Simulation summary

crystal; space group; case; method; remark; result; experiment
ordered Si₀.₅Ge₀.₅; Amm2; gallium substitutional on silicon (next to 4 Ge), -1.2% (100) biaxial strain ({110} of the parent cubic lattice), 1 out of 16 replaced; rev-vdW-DF2; -; "calculated largest energy gap near the Fermi level 0.212 eV; calculated electronic gap between occupied and empty levels 0.000 eV"; Si0.5Ge0.5 (alloy, amorphous): optical gap 1.45 eV (film, hydrogenated a-Si,Ge:H, about 50 at.% Ge, glow discharge, Tauc plot)
ordered W₀.₅Mo₀.₅Ge₀.₅Si₁.₅; Amm2; (0 1 0)-oriented surface, film 6.9 angstroms in thickness; SevenNet-0 (machine-learned potential); -; surface energy γ 1.1 J m⁻²; -
NaBiS₂ (sodium bismuth sulfide); I4₁/amd; -; r²SCAN; -; "lattice parameter a 5.658 Å; unit-cell parameter c 11.66 Å; ρ 5.270 g/cm^3; mean NN distance 2.817 Å; mean S–neighbor distance (6 nearest neighbors) 2.859 Å"; -
Y₂CN₃Br; Cmmm; oxygen substitutional on nitrogen (next to 1 C), O doping level: 8.33%; LDA; doubtful: the moment doesn't fit the electron count, so bands are partly filled on this k-mesh; "total magnetization of the cell 0.701 Bohr magnetons; largest local magnetic moment (spin contribution) 0.063 Bohr magnetons"; -
ε-TaN; P6̄2m; -; LDA; -; near-Fermi-level density of states (DOS, window half-width ≈ 0.2 eV) 0.102 states/eV per atom; -
Pt3Au2Ag; Amm2; -; PET-OMat-S (machine-learned potential); -; volume 17 Å3/atom; -
NaAuO₂ (sodium gold oxide); C2/m; (1 0 0)-oriented surface, film 8.9 angstroms in thickness; PBE+D4; -; EA 4.7 eV; -
Ru-Pt-Ni compound Ru₂PtNi; Pmmm; (1 1 0)-oriented surface, film 8.7 angstroms in thickness; optB88-vdW; -; electron work function 5.3 eV; -
PdNiGe₂ (palladium nickel germanide); P2₁/m; -; PBEsol; -; near-Fermi-level density of states (DOS, window half-width ≈ 0.2 eV) 0.348 states/eV per atom; -
Pb₃GeSi₃C₅; P3m1; neutral germanium-on-lead antisite (site 2 of 3), 36-site supercell; PBE; -; "average outward breathing displacement of the defect's nearest neighbours -0.224 Å; greatest distance moved by any host atom 0.276 Å"; -
MoSeTe; P-3m1; sheet, 4 layers; LDA; -; EA 4.8 eV; -
Ga2SeS; -; sheet; PBEsol; doubtful; EA 3.7 eV; -
2H-TaS₂; -; bismuth substitutional on sulfur, 1 in every 16 substituted; PBE+D3(BJ); -; "lattice parameter a 3.281 Å; unit-cell parameter c 12.13 Å; mean dopant–neighbour distance over the 3 closest atoms 3.008 Å; volume change per atom 2.150 %"; -
Ta-W-Mo compound TaW₂Mo₂; C2/m; -; rev-vdW-DF2; -; calculated band gap 0.0 eV; -
SnSi3; P2/m; (100) surface, 11.4 Å film, hydrogen-capped; PBEsol; -; ionisation energy 4.4 eV; -
FePTe₃; -; neutral phosphorus vacancy in a sheet, 30-atom host supercell, chemical potentials taken from the elemental phases; PBEsol; doubtful: it includes the strain energy of another functional's geometry; E_f 0.0 eV; -